DFT results

r2SCAN run on ZrPtGa [P-62m] finished: mean Bader charge (Zr) = 1.77 e, mean Bader charge (Pt) = -1.91 e, mean Bader charge (Ga) = 0.13 e
r2SCAN run on NdAg2Si2 [I4/mmm] finished: mean Bader charge (Nd) = 1.57 e, mean Bader charge (Ag) = -0.37 e, mean Bader charge (Si) = -0.42 e